With BEEF-vdW on rev-vdW-DF2 geometries, we obtain for an ordered monolayer of the sulfonic acid C6H6O3S (R-SO3H → RSO3* + ½ H2, R = phenyl) on bare (110)-oriented molybdenum surface (4.77 molecules per nm², 2 per cell) (remark: not checked against measurements) a SAM formation energy per molecule vs the unfunctionalized surface and gas-phase precursor (negative if exothermic) of -2.36 eV and a work function of the bare surface of 4.80 eV. Calculations on the gas-phase reaction MoO2Cl2 + CH3C(O)OH → MoO2(CH3C(O)O)Cl + HCl with r²SCAN-D4//ωB97X-D3(BJ) (remark: the same calculation in ωB97M-V missed its lab check on transition metals' reaction enthalpies) yield an enthalpy change of the reaction at 298 K of 6.7 kJ/mol. With LAK with a full core hole on r²SCAN geometries, we obtain for an O atom (neighbours Ga at 1.82 Å (which has 4 O), Ga at 1.95 Å (5 O), In at 2.12 Å (6 O)) in amorphous oxide with a metal composition of In:Ga:Zn = 1:3:6 (defect-free, quenched sample 6, 1 eV broadening, energy scale calibrated to ZnO's measured peak) (remark: such values missed their lab check; a learned potential made the glass) an onset energy of the oxygen K-edge NEXAFS spectrum at the 0.25 Mb level of 532.47 eV, a spectral centroid Ec of the oxygen K-edge absorption in the range 528 to 548 eV of 538.75 eV, an energy of the 1st of 3 peaks in the oxygen K-edge X-ray absorption spectrum of 534.7 eV, an energy of the 2nd of 3 maxima in the oxygen K-edge X-ray absorption spectrum of 539.7 eV and an energy position of peak 3 of 3 in the O K-edge absorption spectrum of 543.6 eV. Calculations on the aqueous cleavage of the Si-O bond of Si(OH)2F-OSiH3 (a cluster model of SiO2) by HF2⁻ (2 further explicit waters, etchant at 1 mol/L, associative path) with ωB97M-V/SMD//B3LYP-D4 (remark: this method missed its lab check) yield an electronic energy of the pre-reaction complex with respect to the separated reactants of -54.7 kJ/mol, an electronic energy change from the separated reactants to the first transition state (forming the Si-F bond) of -40.9 kJ/mol, a relative electronic energy of the first intermediate (adduct, separated reactants = 0) of -62.3 kJ/mol, an electronic energy change on forming the second intermediate (an adduct) from the isolated reactants of -41.7 kJ/mol and an electronic energy of the product complex relative to the isolated reactants of -76.5 kJ/mol. Calculations on vanadium at the Ga position in β-Ga2O3 in C2/m (on the Ga site with 6 O neighbours at a mean 2.00 Å, net spin 0 μB at charge +2 and 1 μB at charge +1, in a metastable form at charge +2) with r2SCAN meta-GGA (remark: this method missed its lab check) yield a (2+/+) level relative to the valence band maximum of 0.68 eV and a (2+/+) level's depth below the conduction band minimum of 2.34 eV. With HSE06 at r²SCAN's lattice, we obtain for a pair made of Al at the Si position and P at the Si position (AlSi–PSi) in ZrSiO4 in I4_1/amd (charge 0, Cs symmetry, local vibrational mode: the only one) (remark: its lab check passed, but had no case like this; may lie within the host's longitudinal optical band) a harmonic vibrational wavenumber of 1141 cm⁻¹. Calculations on a pair made of Cl at the O position and N at the O position (ClO–NO) in monoclinic ZrO2 (charge -1, spin 1/2, on the O site with 4 Zr at a mean 2.21 Å and the O site with 3 Zr at a mean 2.09 Å, about C1 symmetry, nucleus: Zr with 7 O at 2.06 to 2.30 Å, 5.56 Å from the atom with the most spin) with DD-PBE0 on HSE06 geometries (remark: hardly checked against measurements for such a metal; much of the isotropic part may be the PAW potential's error; the isotropic part is numerically unsure by about 3 MHz; the orbital term is left out, and may be large; the isotropic part lacks core polarization) yield an isotropic ⁹¹Zr HFCC of -5.62 MHz. With r2SCAN meta-GGA, we obtain for PtSi in Pnma (MnP-type structure, axes b < a < c, in shear on (010) along [100], other stresses relaxed) (remark: in r2SCAN the structure is unstable, or nearly so, even before it's strained) a change in volume when sheared to 21% strain of 2.8 %, a change in volume when sheared to 24.5% strain of 3.6 %, a change in volume when sheared to 28% strain of 4.3 % and a change in volume when sheared to 29.8% strain of 4.9 %. With RPBE on rescaled r²SCAN geometries, we obtain for B bound to the V vacancy in V2N in P-31m (remark: not checked against measurements; the lowest interstitial has a host atom off its site, which may take a high barrier to reach; in the undisturbed crystal it would dissolve less, bind to vacancies more strongly and perhaps move faster) a common logarithm of the vacancy content per matrix atom that puts half of the B in B–vacancy complexes at 100 °C of -4.5, a common logarithm of the vacancy content per matrix atom that puts half of the B in B–vacancy complexes at 400 °C of -2.9 and a common logarithm of the vacancy content per matrix atom that puts half of the B in B–vacancy complexes at 800 °C of -2.1. With ωB97M-V//ωB97X-D3(BJ), we obtain for gaseous MgCp(OSiMe3) (name: (cyclopentadienyl)(trimethylsiloxo)magnesium) a C 2p component of the MO emptied upon vertical ionization of 94 % and an RMS radius of the orbital vacated by vertical ionization of 2.0 Å. With HSE06 hybrid DFT, we obtain for a pair made of S at the O position and interstitial F (S_O–F_i) in low quartz (SiO2) (charge 0, spin 1/2, about C1 symmetry, nucleus: O with 2 Si at 1.60 to 1.61 Å, 2.65 Å from the atom with the most spin) a ¹⁷O principal hyperfine coupling constant (smallest in magnitude) of -39.5 MHz, a ¹⁷O principal hyperfine coupling constant (middle by magnitude) of -39.9 MHz, a ¹⁷O A-tensor eigenvalue of largest magnitude of -67.5 MHz and a core-polarization contribution to the ¹⁷O isotropic hyperfine coupling constant of 6.71 MHz. With HSE06-D3(BJ)//r²SCAN+rVV10, we obtain for the ligand transfer F* + HCl → Cl* + HF, which hands Cl to a top Al atom (originally bonded to 2 O and 2 F) on (0001) surface of fluorinated α-Al2O3, 10.2 F atoms/nm² (1.37 nm² cell) (remark: not checked against measurements; the starting site has a lower form) an energy of the deepest minimum found relative to the separated reactants of -0.64 eV and a reaction energy from the most stable bound state found to the separated products of 0.72 eV. Calculations on an O atom (bonded to 2 In and 2 Zn; 3.22 Å from the defect) at interstitial H (charge +1; as a hydroxyl; nearest metals Zn at 2.4 Å, In at 2.6 Å, Zn at 2.7 Å, In at 2.7 Å and In at 2.8 Å) in amorphous indium-zinc oxide (5:1 In:Zn) with r2SCAN meta-GGA (remark: not checked against measurements; a learned potential made the glass; without the cell's charged background, about 0.2 eV higher per unit of positive charge; with the core hole its sign may differ) yield an O 1s binding energy shift in the initial-state approximation, relative to the O mean in the pristine film of 0.21 eV and an initial-state contribution to the O 1s binding energy shift, referenced to the same atom with no defect present of 0.10 eV. Calculations on Zn-alloyed rock-salt CaO containing 1 Zn in place of Ca per 16 formula units (stress-free, space group Im-3m, pseudocubic axes a ≤ b ≤ c) with DFT-LDA (remark: not checked against measurements; functionals give different space groups) yield a unit-cell edge length a of 4.677 Å, a lattice parameter b of 4.677 Å, a unit-cell dimension c of 4.677 Å and a volume per formula unit of 25.58 Å^3. Calculations on an O atom (bonded to 2 In and 2 Ga; 2.44 Å from the defect) at an O vacancy holding one H (charge +1; as H on metal; the missing O was bonded to 2 In and 2 Ga; nearest metals Ga at 1.9 Å, Ga at 2.4 Å, In at 2.4 Å, In at 2.8 Å and In at 3.4 Å) in amorphous oxide with a metal composition of In:Ga:Zn = 2:3:1 with LAK on r²SCAN geometries (remark: such values missed their lab check; a learned potential made the glass) yield a ¹⁷O QCC (C_Q) of 3.11 MHz. With rev-vdW-DF2, we obtain for SiH2I adsorbed on Si-terminated tetragonal WSi2(112) precovered with 5.6 I per nm² (1.24 nm² cell) (remark: the surface itself rearranges; the layer rearranges into a higher form than its reference, and a lower one may exist; an adsorbed state may be short-lived; the layer has a lower arrangement that the search missed; may include a further rebuilding of the surface) a q_Bader(ads) of 0.01 e, a ΔΦ_ads of -0.14 eV and a highest harmonic vibrational frequency of the adsorbate of 2180 cm⁻¹. With r²SCAN ΔSCF, we obtain for an O atom (of a hydroxyl; neighbours In at 2.18 Å (which has 6 O), In at 2.19 Å (6 O); H at 0.967 Å; 0.97 Å from the defect) at an O vacancy holding two H (charge +2; as one H on metal and a hydroxyl; the missing O was bonded to 2 In and 2 Zn; nearest metals Zn at 1.9 Å, In at 2.4 Å, Zn at 2.7 Å, In at 2.7 Å and Zn at 3.1 Å) in amorphous indium-zinc oxide (1:2 In:Zn) (remark: a learned potential made the glass; without the cell's charged background, about 0.2 eV higher per unit of positive charge) an O 1s binding energy relative to the average for oxygen in the defect-free film of 1.52 eV. With HSE06 on r²SCAN geometries, we obtain for an O atom (bonded to 2 Ga and 1 Zn; 1.60 Å from the defect) at an O vacancy (charge 0; the missing O was bonded to 3 Ga; nearest metals Ga at 1.4 Å, Ga at 2.2 Å, Ga at 2.8 Å, Zn at 3.3 Å and Ga at 3.3 Å) in amorphous gallium-zinc oxide (2:1 Ga:Zn) (remark: such values missed their lab check; a learned potential made the glass) a ¹⁷O QCC (C_Q) of 5.31 MHz. With HSE06 on r²SCAN geometries, we obtain for an O atom (bonded to 1 In and 2 Ga at 1.85 to 2.07 Å) in amorphous indium-gallium oxide (1:1 In:Ga) (defect-free, quenched sample 6) (remark: such values missed their lab check; a learned potential made the glass) a ¹⁷O QCC (C_Q) of 4.80 MHz. Calculations on Cu at the Hf position (CuHf) in HfSiO4 in I4_1/amd (charge +1, spin 2, about C1 symmetry, nucleus: O with 1 Si at 1.63 Å, 1 Cu at 1.97 Å and 1 Hf at 2.28 Å, 1.97 Å from the atom with the most spin) with PBEsol on HSE06 geometries (remark: a lower, rearranged state exists; the sign means little, as η is near 1) yield a CQ(¹⁷O) of 4.55 MHz. With HSE06 hybrid DFT, we obtain for C replacing O, plus added H, near the interface of an amorphous SiO2 layer on amorphous InGaZnO4 (2.2 Å into the amorphous InGaZnO4 from interface 2) (remark: one site in one model; one charge is only metastable; the glass itself may hold the carrier; the passivant doesn't stay bonded at the defect; includes a wider rearrangement of the stack; an unsure charge correction; this method missed its lab check) an ε(+7/+5) − E_VBM, a-InGaZnO4 of 3.33 eV and an ε(+7/-1) − E_VBM, a-InGaZnO4 of 2.91 eV. Calculations on the reaction O(surface) + F2(g) → 2 F(surface) + 1/2 O2(g) on reconstructed fluorinated h-La2O3(0001) with F, after substitution of 3.3 O nm⁻² by 2 F apiece (1.20 nm² cell) with rev-vdW-DF2//r²SCAN+rVV10 (remark: not checked against measurements; a rebuilt layer, which a real surface needn't reach; the slab may be too thin) yield an integral reaction energy at this coverage, averaged from zero coverage of -5.12 eV. With optB88-vdW//rev-vdW-DF2, we obtain for the decomposition of adsorbed SiH3N(C(CH3)(NCH3))(CH3) to adsorbed N,N'-dimethylacetamidinate and adsorbed SiH3 over the Co/Si-terminated (110) surface of CoSi2 (Me-amd: N,N'-dimethylacetamidinate) (remark: the same calculation in rev-vdW-DF2 missed its lab check; it probably has a faster way to split; DFT didn't follow the whole path) a forward activation barrier from the adsorbed reactant of 0.12 eV and a transition-state level on the energy profile, with the gas-phase reactant as zero of -0.97 eV. Calculations on S-doped 4H-SiC (P6₃mc, 1.56% of C sites substituted, 7.6×10²⁰ cm⁻³) (periodic array of neutral dopants, site beside 4 Si (hexagonal), at the undoped r2SCAN lattice, site symmetry m) with r2SCAN meta-GGA (remark: not checked against measurements; another form is close in energy, and other methods may prefer it) yield a mean nearest-neighbour distance of sulfur of 2.240 Å, a distance from S to its closest neighboring atom of 2.158 Å, a maximum nearest-neighbour distance of S of 2.479 Å, a deviation of the sulfur position from the ideal site of 0.08 Å, an avg. NN bond length of the replaced host atom (undoped) of 1.886 Å and a ⟨Δa/a⟩ expected on full cell relaxation of 0.283 %. With rev-vdW-DF2 with HSE06 band edges, we obtain for O on Te's site in rhombohedral Bi2Te3 in R-3m (on the 6c site with 3 Bi + 2 Te neighbours at a mean 3.36 Å, with the pure elements as reservoirs) (remark: not checked against measurements) a formation energy with the Fermi level at midgap of -0.68 eV and a q minimizing the formation energy E_f(q) at EF = Eg/2 above the VBM of 0.00 e. With HSE06 hybrid DFT, we obtain for Ti at the Cu position (TiCu) in cuprite (Cu2O) a dNN(Ti–O) at q = 0 of 1.75 Å and a displacement of Ti from the lattice site in charge state 0 of 0.56 Å. Calculations on vacancy-compensated Cr-doped Pca2₁ HfO2, Cr on 12.5% of cation sites and vacancies on 3.12% of O sites (stress-free, one quasi-random Hf28Cr4O62 cell, uniform polarization reversal with the polar and spacer layers swapping roles) with HSE06 on r²SCAN+rVV10 geometries (remark: not checked against measurements; may be too low, as this method's own top may lie elsewhere; another path to the same state is lower) yield an energy barrier for polarization reversal of 70.1 meV per formula unit. With HISS, we obtain for an O vacancy with added H near the Al2O3/GaN(0001) interface (1.1 Å into the amorphous Al2O3 from interface 1, the Ga face, (0001), of GaN against Al2O3) (remark: one site in one model; the passivant doesn't stay bonded at the defect; includes a wider rearrangement of the stack; the same calculation in HSE06 missed its lab check) a thermodynamic charge transition level ε(+3/+1) referenced to the GaN valence band maximum of 1.72 eV. Calculations on an ordered monolayer of the phosphonic acid C11H26NO3P (R-PO(OH)2 → RPO3H* + H*, R = 11-aminoundecyl, H* on a surface anion) on bare rutile SnO2(110) (3.11 molecules per nm², 2 per cell) with r²SCAN+rVV10 on rev-vdW-DF2 geometries (remark: this kind of calculation missed its lab check; sensitive to the slab's thickness; such changes were mostly too negative; a proton has passed between the heads, so the equation gives their average form) yield a Φ_coated − Φ_uncoated (step in E_vac at zero band bending) of -1.40 eV. With G0W0@ωB97X-D3(BJ)//ωB97X-D3(BJ), we obtain for gaseous MnI3 (name: manganese triiodide) (remark: not checked against measurements; spin-contaminated) an ionization energy of occupied level 7, counted from the highest, degenerate levels grouped of 10.2 eV, an ionization energy of occupied level 8, counted from the highest, degenerate levels grouped of 10.4 eV, an ionization energy of occupied level 9, counted from the highest, degenerate levels grouped of 10.6 eV, an ionization energy of occupied level 10, counted from the highest, degenerate levels grouped of 10.9 eV, an ionization energy of occupied level 11, counted from the highest, degenerate levels grouped of 11.0 eV and an ionization energy of occupied level 12, counted from the highest, degenerate levels grouped of 11.1 eV. Calculations on HfN(100), Hf/N-terminated: cyclo[CCHCHCHCH]* → cyclo[CCCHCHCH]* + H* with rev-vdW-DF2 (remark: not checked against measurements) yield an energy change of the surface reaction, each species adsorbed on its own of 0.72 eV. With r2SCAN meta-GGA, we obtain for Mo on Zn's site in zinc-blende ZnS in F-43m (remark: this charge state isn't settled) a dNN(Mo–S) at q = +1 of 2.37 Å, a displacement of Mo from the lattice site in charge state +1 of 0.12 Å, a dNN(Mo–S) at q = 0 of 2.41 Å and a displacement of Mo from the lattice site in charge state 0 of 0.01 Å.